Compound, Space group, System, Functional, N(E) within ~0.4 eV of E_F [states/eV per atom]
tetragonal N4 Ti1 Zr3, "P4/mmm, No. 123", at a (001) biaxial strain of +0.75%, r2SCAN+SOC, 0.384